First-principles data

Ba1 O6 Ru2 Sr1 in P4/mmm, #123, -0.5% (001) biaxial strain by PBEsol → out-of-plane strain normal to (001) 0.319 %
RuAl2 in I4/mmm, +0.5% biaxial strain in the (001) plane by PBEsol → out-of-plane strain normal to (001) -0.395 %
tetragonal calcium titanium oxide in I4/mcm, #140, -2% (001) biaxial strain by PBE → out-of-plane strain normal to (001) 1.345 %
CoNiIn2 in P4/mmm, -0.8% biaxial strain in the (001) plane by PBEsol → out-of-plane strain normal to (001) 1.206 %
anatase hafnium dioxide in I4₁/amd, #141, -1% (001) biaxial strain by PBEsol → out-of-plane strain normal to (001) 1.324 %
Bi1 Li1 S2 in P4/mmm, #123, +0.75% (001) biaxial strain by PBE → out-of-plane strain normal to (001) -0.182 %
B2 Fe5 P1 in I4/mcm, #140, +1.5% (001) biaxial strain by PBEsol → out-of-plane strain normal to (001) -1.699 %
Bi1 Pb1 in C2/m, #12, +0.8% (001) biaxial strain by PBE → out-of-plane strain normal to (001) -1.446 %
Ge1 Mo1 Si1 in I4mm, #107, +2% (001) biaxial strain by PBE → out-of-plane strain normal to (001) -0.763 %
C1 Hf2 N1 in P4/mmm, #123, -2.4% (001) biaxial strain by PBEsol → out-of-plane strain normal to (001) 0.905 %
Al6 Co1 Rh1 Ru4 in P4mm, #99, +0.75% (001) biaxial strain by PBEsol → out-of-plane strain normal to (001) -0.585 %
Ba1 Nb1 O6 Sr1 Ti1 in P4mm, #99, -1.2% (001) biaxial strain by PBEsol → out-of-plane strain normal to (001) 0.727 %
Ba1 Hf1 O6 Sr1 Ti1 in P4/nmm, #129, -0.75% (001) biaxial strain by PBEsol → out-of-plane strain normal to (001) 0.404 %
Hf5Zr2C7 in I4/mmm, -1% biaxial strain in the (001) plane by PBEsol → out-of-plane strain normal to (001) 0.396 %
Pt3 W1 in I4/mmm, #139, -2.25% (001) biaxial strain by PBE → out-of-plane strain normal to (001) 2.629 %
antiperovskite ZnCNi₃, +3% (001) biaxial strain by PBE (remark: doubtful) → out-of-plane strain normal to (001) -1.860 %